Calculations on nickel substituting for aluminum (Ni_Al) in α-Al2O3 (total magnetization (μB): 0 for q = +1, 1 for q = 0) with HISS (remark: the carrier changes its orbital on the way; such barriers missed their lab check, and real ones can be far lower) yield a classical hole-capture energy barrier from the crossing of the configuration-coordinate curves, initial charge 0 of 0.04 eV and an E_b (Marcus), hole capture, q = 0 of 0.03 eV.
With DFT-r2SCAN, we obtain for Co on Al's site in wurtzite AlN [P63mc] (net spin 4 μB at charge 0 and 3 μB at charge -1) (remark: such barriers missed their lab check, and real ones can be far lower) a classical hole-capture energy barrier from the crossing of the configuration-coordinate curves, initial charge -1 of 0.75 eV and an E_b (Marcus), hole capture, q = -1 of 0.70 eV.
With HISS, we obtain for magnesium substituting for titanium (Mg_Ti) in rutile TiO2 [P42/mnm, tetragonal] (total magnetic moment 0 μB for q = 0 and 1 μB for q = -1, metastable configuration at q = -1) (remark: the same atoms are lower as another defect; one charge is never the lowest (negative U); depends on the cell's size; the host also self-traps holes; such barriers missed their lab check, and real ones can be far lower) a classical hole-capture energy barrier from the crossing of the configuration-coordinate curves, initial charge -1 of 1.11 eV and an E_b (Marcus), hole capture, q = -1 of 1.03 eV.
Calculations on zinc substituting for silicon (Zn_Si) in 4H-SiC (Si_h site, net magnetic moment 3 μB when the charge is +1 and 2 μB when it is 0) with DD-r2SCAN (remark: the spin is unsure; from an extrapolated curve; such barriers missed their lab check, and real ones can be far lower) yield a classical hole-capture energy barrier from the crossing of the configuration-coordinate curves, initial charge 0 of 0.00 eV.